DFT results

r2SCAN on HSE06 geometries gives a vanadium dopant on a La site in hexagonal lanthanum sesquioxide (charge +1, spin 1/2, about Cs symmetry, nucleus: La with 7 O at 2.32 to 2.73 Å, 3.39 Å from the atom with the most spin) (remark: hardly checked against measurements for such a metal; the isotropic part lacks core polarization) a ¹³⁹La Fermi contact hyperfine coupling of 46.0 MHz and a lanthanum-139 axial hyperfine parameter b (with A∥ = a + 2b) of 1.93 MHz.
HSE06 predicts that the La-Y pair (La_{Zr}–Y_{Zr}) in monoclinic zirconium(IV) oxide (P21/c) (charge -1, spin 1/2, about C1 symmetry, nucleus: La with 7 O at 2.26 to 2.45 Å, part of the defect, 2.31 Å from the atom with the most spin) (remark: this charge is never the stable one; the isotropic part lacks core polarization) has a ¹³⁹La Fermi contact hyperfine coupling of 163 MHz and a lanthanum-139 axial hyperfine parameter b (with A∥ = a + 2b) of 50.1 MHz.